Crystal; Space group; System; experiment; Method; Cohesive energy (Ec) [eV atom⁻¹]
rock-salt MgS; Fm-3m; -; cohesive energy = 739 kJ/mol, or 3.83 eV per atom (heats of formation); DFT-r2SCAN; 4.00
AlB2-type LuB2; P6/mmm; -; -; DFT-r2SCAN; 6.34
cristobalite-type BPO4; I-4, tetragonal; -; -; DFT-r2SCAN; 5.94
cubic Zr3Al; Pm-3m, cubic; -; -; r²SCAN+rVV10; 5.73
orthorhombic HgCdSBr; Cmmm, orthorhombic; -; -; DFT-r2SCAN; 1.80
orthorhombic Cr3B4; Immm, orthorhombic; geometry: r2SCAN; -; RPA; 5.16
chalcopyrite CuInSe2; -; -; cohesive energy = 3.239 eV per atom (mass spectrometry); DFT-r2SCAN; 3.40
ZrGeO4; I41/a; -; -; r²SCAN+rVV10; 6.45